* SrPbTi2O6 in P4/mmm, +2.25% biaxial strain in the (001) plane, other dimensions held: PET-MAD-S 1.6 (machine-learned potential) energy difference ΔE with respect to the unstrained lattice 15.17 meV/atom, mean biaxial stress (tension positive) 8.477 GPa